Calculated properties

formula & case & method & remark & electron barrier height for polarization directed away from the interface [eV] & φ$_{Bn}$ at the interface where P points from the film into the electrode [eV] & E$_{F}$ − E$_{V}$ at the interface that the polarisation points away from [eV] & hole barrier height for polarization directed toward the interface [eV] \\
\hline
a shorted capacitor of wurtzite Al0.86B0.14N (0001) between Mo-ended MoN(0001) electrodes & 8 cation planes thick, ordered alloy with zigzag chains of the rarer cation, NiAs-type MoN strained to fit the film, single domain & LDA on r2SCAN+rVV10 geometries & the same calculation in HSE06 missed its lab check; the electrode is strained by up to 6.4%; an interface reacted & 2.05 & 2.22 & 2.47 & 2.30 \\
a shorted capacitor of polar (Pca21) Hf0.5Zr0.5O2 (001) between Si-ended CoSi2(001) electrodes & 8 cation planes thick, ordered alloy, fluorite-type CoSi2 strained to fit the film, abrupt single-domain model, polarization counted from cubic fluorite, with 1/2 O added and 1/2 H added for each outermost cation at its top interface, polarized toward the top interface & RPBE on r2SCAN+rVV10 geometries & the same calculation in HSE06 missed its lab check; the electrode is strained by up to 5.1%; an electrode reconstructed; electrons in the film probably pin an interface's barrier & 1.23 & 0.32 & 2.90 & 3.80 \\